With B3PW91, we obtain for wurtzite CdS (P63mc) (+1.5% biaxial strain in the (11-20) plane) a calculated band gap of 2.2 eV. In experiments on unstrained CdS (wurtzite, P63mc), the band gap is 2.5 eV.

With PBEsol, we obtain for rhombohedral In3Al2Sb3As2 (R3m) (external pressure of 1.5 GPa) a lowest optical phonon at the zone centre (negative if imaginary) of 25.08 cm⁻¹.

Calculations on CoPdNi2N (P4/mmm) with PBEsol+DMFT yield a largest lasting moment of a d shell in the paramagnet of 1.276 μB, a largest instantaneous moment of a d shell of 1.736 μB and a mass enhancement of the quasiparticles of 3.454.

Calculations on trigonal SrLaZn2Sb2 (P-3m1) with OFR2 yield a density of states within about 0.2 eV of the Fermi level of 0.517 states/eV per atom.

With r²SCAN, we obtain for trigonal TaNi2As2 (P-3m1) a density of states within about 0.2 eV of the Fermi level of 0.413 states/eV per atom, a Drude plasma energy (mean over directions) of 4.193 eV, a Drude plasma energy (in the basal plane) of 4.231 eV, a Drude plasma energy (along c) of 4.116 eV, a resistivity times mean free path, ρλ (mean over directions) of 14.95 10⁻¹⁶ Ω m² and a resistivity times mean free path, ρλ (in the basal plane) of 15.16 10⁻¹⁶ Ω m².

With PBEsol, we obtain for cubic MgZr3O (Pm-3m) (remark: without LO-TO splitting) a highest zone-center phonon frequency of 483 cm⁻¹.

Calculations on monoclinic BeCd4Se2Te3 (Cm) with PBEsol (remark: without LO-TO splitting) yield a highest zone-center phonon frequency of 476 cm⁻¹.

With PET-OMAD-S (machine-learned potential), we obtain for Pb3S2Se (P-3m1) a volume of 27 Å³ per atom.